According to SevenNet-0 (machine-learned potential), ZrSi4Ge5 (space group I-4m2) (remark: without LO-TO splitting) has a maximum zone-center phonon frequency (no LO-TO splitting) of 346 cm-1.
According to DFT-PBE, VTaO4 (space group R-3m, no. 166) (on the lattice of LuTaO4) (remark: without LO-TO splitting) has a maximum zone-center phonon frequency (no LO-TO splitting) of 581 cm-1.
At the DFT-PBE level, Ge3C (space group P-4m2, no. 115) (remark: without LO-TO splitting) shows a maximum zone-center phonon frequency (no LO-TO splitting) of 540 cm-1.
According to DFT-PBE, TiGe (space group F-43m, no. 216) (remark: without LO-TO splitting) has a maximum zone-center phonon frequency (no LO-TO splitting) of 243 cm-1.
At the DFT-PBEsol level, B2NP (space group R3m) (remark: without LO-TO splitting) shows a maximum zone-center phonon frequency (no LO-TO splitting) of 987 cm-1.
According to MACE-MPA-0+D3(BJ) (machine-learned potential), YLuAl2O6 (space group P-3m1, no. 164) (remark: without LO-TO splitting) has a maximum zone-center phonon frequency (no LO-TO splitting) of 839 cm-1.
At the DFT-PBEsol level, alpha-lithium metaborate (-2.25% uniaxial strain along [001], other dimensions held) (remark: without LO-TO splitting) shows a maximum zone-center phonon frequency (no LO-TO splitting) of 1469 cm-1.
At the MACE-MPA-0 (machine-learned potential) level, Mn5NiO8 (space group R-3m, no. 166) (remark: not the ground state; without LO-TO splitting) shows a maximum zone-center phonon frequency (no LO-TO splitting) of 507 cm-1.